DFT results

crystal	space group	system	method	remark	mean electron effective mass [m_e]
ordered Na$_{0.5}$Li$_{0.5}$TaO$_3$	R3, no. 146	-	DFT-PBEsol	-	2.43
rhombohedral Bi$_2$Se$_3$	R$\bar{3}$m, no. 166	two-dimensional crystal, 3 layers	DFT (LDA)	-	0.09
ordered Si$_{0.5}$Ge$_{1.5}$N$_2$O	P1, no. 1	-	DFT-PBEsol	-	0.38
CrPS4	C2/m	sheet, 1 layer	rev-vdW-DF2	-	1.07
K$_2$Na$_2$H$_3$Cl	I4/mmm, no. 139	-	RPBE	-	0.60
In2GaSe3	P1	-	DFT (LDA)	-	0.07
ordered Sn$_{0.25}$Ge$_{0.25}$Si$_{0.5}$O$_2$	C2, no. 5	-	RPBE	-	0.66
Al3AsPSb	C2221	-	DFT-PBEsol	doubtful	0.34